First-principles data

Task: estimate the DFT-PBEsol result for the (10-10) surface of Nb2CN (R-3m) (4.5 Å film).
Answer: electronic DOS in a window of about ±0.2 eV centered on the Fermi energy 0.656 states/eV per atom

Task: estimate the DFT-PBE result for the (11-20) surface plane of Ge1 Pb1 (R-3m) (5.1-Å-thick slab) (remark: doubtful).
Answer: electronic DOS in a window of about ±0.2 eV centered on the Fermi energy 0.460 states/eV per atom